Calculated properties

- cassiterite (SnO2), pair made of niobium on the tin site and zinc on the tin site, charge 0, spin 1/2, about Cs symmetry, nucleus: Sn with 6 O at 2.01 to 2.14 Å, 2.14 Å from the atom with the most spin: hybrid DFT (HSE06) (remark: the isotropic part lacks core polarization) isotropic component of the tin-119 hyperfine tensor 140 MHz, anisotropic ¹¹⁹Sn hyperfine coupling constant b (A∥ = a + 2b) 5.49 MHz
- hydroxylated α-cristobalite SiO2(101) (single silanols, 4.9 OH/nm²), band of the bend of OH bonded to Si (2 modes per cell) at the reacting site before the step Y-O-H* + HfCl4 → Y-O-HfCl3* + HCl (earlier: YCp3 binds at O-H and loses Cp as CpH, then H2O replaces the grafted group's Cp with OH, releasing CpH (twice)), 1.6 nm² cell: DFT-PBEsol (remark: not checked against measurements; one OH had gained or lost an atom beforehand, which the equation doesn't show; rough, from few k-points) sum of the two in-plane components of the infrared intensity per cell 140 km/mol
- clean monoclinic HfO2(-111) surface, I atom (bonded to 2 Hf of the surface) of reacted SiI4 (split into I3Si (on Hf and O) and I (on Hf)), coverage 0.76 per nm²: PBEsol ΔSCF on r2SCAN+rVV10 geometries (remark: its lab check passed, but had no case like this; other products may be lower) EB(I 3d5/2) (adsorbate-free surface E_vac = 0, calibrated to one experimental line) 624.04 eV
- amorphous InZnO_x (In/Zn = 2/1), O atom (bonded to 4 In; to 3 In without the defect; 2.60 Å from the defect) at an O vacancy holding two H (charge 0; as two H on metals; the missing O was bonded to 4 In; nearest metals In at 1.9 Å, In at 2.1 Å, In at 2.4 Å, In at 2.6 Å and In at 3.4 Å): DFT (r2SCAN) (remark: not checked against measurements; a learned potential made the glass; with the core hole its sign may differ) initial-state O 1s core-level binding energy shift relative to the O average in the defect-free film 0.10 eV, initial-state ΔBE(O 1s) vs. the same atom without the defect -0.33 eV
- Si0.5Ge0.5(100)-(2×1):Cl surface with one Cl bonded to each dimer atom, one impact of a neutral 50 eV Ar atom, incident at 55° from the normal, on a line that passes 1.64 Å from Cl 2.0 Å above the top and 1.44 Å from Cl 1.9 Å above the top, slab at 0 K, depths below the host's highest atom, negative above it: r2SCAN molecular dynamics (remark: one trajectory, not a mean) change in potential energy ΔU at t = 0.8 fs -0.02 eV, change in potential energy ΔU at t = 5 fs 0.03 eV, change in potential energy ΔU at t = 9.2 fs 0.45 eV, change in potential energy ΔU at t = 13.4 fs 2.21 eV, change in potential energy ΔU at t = 17.8 fs 5.29 eV, change in potential energy ΔU at t = 22.3 fs 5.33 eV
- thermal ALD of TiAl on Al-terminated γ-TiAl(110) from TiCpCl3, then Al(C2H5)3, doses: 10 Pa for 2 s then 100 Pa for 10 s, with 5 s purges: a mean-field microkinetic model on optB88-vdW//rev-vdW-DF2 (worse than guessing on published processes) (remark: this model missed its lab check; the model has no sink for the precursor's carbon, so any that stays limits growth; no growth of TiAl, with solid C favoured; that may be false, as this functional puts deposition too far uphill; not yet steady) net growth per cycle (GPC) of Al at 300 °C 0.00 atoms/nm², net growth per cycle (GPC) of Ti at 300 °C 0.00 atoms/nm²
- wurtzite GaN, pair made of fluorine on the nitrogen site and sulfur on the nitrogen site, net spin 0 μB at charge +3 and 1 μB at charge +2, in a metastable form at charge +3: hybrid DFT (HSE06) (remark: one charge is never the lowest (negative U); the pair isn't bound at some charges) transition level ε(3+/2+) measured from the VBM 2.10 eV, transition level ε(3+/2+) measured down from the CBM 1.11 eV
- Mo(100) + 20.2 H/nm² (adsorbed on the bare surface), 0.79 nm² cell: r2SCAN+rVV10 (remark: r2SCAN+rVV10's magnetism here may be an artefact; this method missed its lab check on level shifts) work function Φ 5.38 eV, change in work function from the unmodified surface 1.23 eV